crystal, space group, functional, result
Li3Mg2IrO6, "C2/m, monoclinic", r2SCAN shifted to the HSE06 gap, refractive index in the long-wavelength limit 2.63; clamped-ion dielectric permittivity ε(∞) 6.93; long-wavelength refractive-index anisotropy 0.978; optical anisotropy Δn (589 nm) 2.661; photon energy hν at the 1 per micron onset of direct absorption 1.60 eV; calculated absorption edge offset above E_g 0.03 eV
Ta14NbRu, Cmmm, DFT-r2SCAN, B_0 208 GPa
CaVSi2O7, "C2, monoclinic", r2SCAN+U, fully spin-polarised energy range at the top of the valence band 1.02 eV; opposite-spin conduction band edge above the CBM 0.83 eV
ZrTi2Co, "Pnma, orthorhombic", DFT-r2SCAN, absorption cross section per unit volume of a small sphere in water from 400 to 700 nm 11 μm²/μm³; absorption cross section per unit volume of a small sphere in water from 700 to 1350 nm 4.1 μm²/μm³